{"compound": "gas-phase reaction Cu(hfac)2 → Cu(hfac)(CF3) + CF3C(O)CHCO", "system": "hfac: hexafluoroacetylacetonate", "method": "transition-state theory on ωB97M(2)//PBE0-D3(BJ) with Lindemann falloff", "remark": "the same calculation in ωB97M-V missed its lab check on main-group rates; a bond opens before this saddle, over an unknown barrier", "upper bound on the rate constant as log10(k/s⁻¹), 300 °C, 100 Pa N₂": -8.4}